First-principles data

Calculations on gaseous WCl5(py)⁻ (triplet, anion of: pentachloro(pyridine)tungsten) with ωB97X-D3(BJ) yield an E_ZPE of 2.667 eV.
With ωB97X-D3(BJ), we obtain for gaseous W(CO)5(thf) (name: pentacarbonyl(tetrahydrofuran)tungsten) an E_ZPE of 4.387 eV.